- SiCHCH2(ads) on Cu(111): r²SCAN+rVV10//rev-vdW-DF2 (remark: the same calculation in rev-vdW-DF2 missed its lab check) formation energy (against CH4(g), SiH4(g) and H2(g)) 2.38 eV
- a-Ga-Zn-O (cation ratio Ga:Zn = 1:2), O atom (neighbours Ga at 1.85 Å (which has 4 O), Zn at 2.02 Å (4 O), Zn at 2.03 Å (4 O), Zn at 2.20 Å (4 O); 2.89 Å from the defect) at an O vacancy (charge 0; the missing O was bonded to 2 Ga and 1 Zn; nearest metals Ga at 1.5 Å, Ga at 1.6 Å, Zn at 2.0 Å, Zn at 2.7 Å and Zn at 3.6 Å): HSE06 ΔSCF on r²SCAN geometries (remark: not checked against measurements; a learned potential made the glass) core-level O 1s binding-energy shift (relative to its element's mean in the defect-free film) 0.12 eV